Calculated properties

According to MACE-MPA-0 (machine-learned potential), a Pb-on-Ge substitution (Pb_{Ge}) in Sc4GeS2 (P2_1/m) (1 in 4) has a substitutional energy of 0.98 eV. Experimentally, TiO2 (rutile, P42/mnm) has a mean surface energy of 2.2 J/m² (surface enthalpy). At the PBEsol level, the (010) surface plane of baddeleyite-type titanium dioxide (P2_1/c) (7.3 Å film) shows a surface energy of 1.96 J/m2. According to rVV10, the neutral Se vacancy (V_{Se}) (site 5 of 5) in W2Mo3S5Se5 (Cm) (30-atom cell, from the pure elements) has a formation enthalpy of 2.49 eV. According to rMS-RPBEl, BaPtGaSn2 (I4mm) has an enthalpy of formation of -0.74 eV/atom. According to TASK, C11b Cr2Al (I4/mmm) has a N(E) within ~0.4 eV of EF of 0.693 states/eV per atom. According to SevenNet-l3i5 (machine-learned potential), PbFe2SnO6 (Pmn21) (remark: not the ground state) has a VRH shear modulus G of 59.92 GPa, an isotropic Young's modulus in the Voigt–Reuss–Hill (VRH) scheme of 158.1 GPa, a polycrystalline Poisson's ratio ν (Hill average) of 0.319, a longitudinal sound velocity vl (polycrystalline) of 5.541 km/s, a polycrystalline shear wave velocity of 2.855 km/s and a Debye temperature from elastic constants of 415.1 K. According to r²SCAN, the (0001) surface plane of MgMn2F6 (R-3) (20.3 Å film) (remark: doubtful: the cell's symmetry or starting geometry may have kept it from a lower structure) has a film thickness (nucleus to nucleus) of 16.09 Å. According to MACE-MPA-0 (machine-learned potential), the (100) surface of Ga2SbS4 (I4/m) (3.6 Å film) has a surface energy of 0.26 J/m2. According to r²SCAN, the neutral Ir vacancy (V_{Ir}) (next to 6 Ca and 3 Sn) in CaIrSn (P31m) (27-atom cell, from the pure elements) has a formation enthalpy of 0.46 eV. At the r²SCAN level, the (10-10) surface plane of Pd2Au3CuSn6 (P-3m1) (3.6 Å film) shows an average nearest-neighbor distance of 2.633 Å, a film thickness (nucleus to nucleus) of 2.405 Å and a shortest interatomic contact of 2.578 Å. At the HISS level, the (100) surface plane of K2NaCdF6 (I4/m) (12.0 Å film) (remark: doubtful: the average over energy may be far from the value at the Fermi level itself, and can even change the other way) shows a N(E) within ~0.2 eV of EF of 0.798 states/eV per atom. According to HISS+SOC, the (11-20) surface of Ba2SnTe3 (P-3m1) (11.9 Å film) has an E_vac − E_CBM of 2.63 eV.